r2SCAN run on CuPdVO₆ [P4₂nm] finished: modulus of rigidity (G) = 64 GPa, elastic modulus = 174 GPa
r²SCAN+U run on K₂Ni₂C₆O₁₅ [R3̄c] finished: modulus of rigidity (G) = 18 GPa, elastic modulus = 46 GPa
r2SCAN run on BaAg₂GeS₄ [I4̄2m] finished: clamped-ion permittivity ε∞ computed with the r2SCAN functional = 6.00
r2SCAN run on Zn₂InGaO₅ [P6₃/mmc] finished: formation energy per atom = -1.83 eV per atom